the reaction cyclo[C(CF3)CHC(CF3)OSiO]* → SiOC(CF3)(CHC(CF3)(O))* on Ir(211) by rev-vdW-DF2 → Si–O distance in the transition state, breaking bond 2.30 Å, absolute value of the transition-state imaginary frequency, frozen slab 61 cm-1, q_ads(TS), net Bader charge 0.29 e, ZPE(TS) − ZPE(reactant state) -0.02 eV
reaction Si(CH3)(OC(CH3)(CHC(CH3)(O)))* → acac* + SiCH3* on Mo(110), acac: acetylacetonate by rev-vdW-DF2 → Si–O distance in the transition state, breaking bond 2.21 Å, absolute value of the transition-state imaginary frequency, frozen slab 96 cm-1, q_ads(TS), net Bader charge -1.68 e, ZPE(TS) − ZPE(reactant state) -0.01 eV
reaction OSiO(a) → SiO(a) + O(a) on δ-Ni2Si(100), Ni termination, b < a < c axis convention by rev-vdW-DF2 → Si–O distance in the transition state, breaking bond 2.59 Å, absolute value of the transition-state imaginary frequency, frozen slab 137 cm-1, q_ads(TS), net Bader charge -1.72 e, ZPE(TS) − ZPE(reactant state) -0.04 eV